Computed values

Y3Fe2Au in P4/mmm / DFT-PBEsol (remark: doubtful: the cell's symmetry or starting geometry may have kept it from a lower structure) / mean density of states in a window of roughly ±0.2 eV centred on EF 0.926 states/eV per atom / spin polarization around the Fermi energy -34.37 % / Voigt–Reuss–Hill shear modulus 25.47 GPa / isotropic Young's modulus in the Voigt–Reuss–Hill (VRH) scheme 66.84 GPa / elastic stiffness c11 84.89 GPa / elastic stiffness c12 22.25 GPa